Calculated properties

With HSE06, we obtain for PdZn4 (Immm) (on the lattice of PdCu4) a theoretical band gap E_g of 0.0 eV.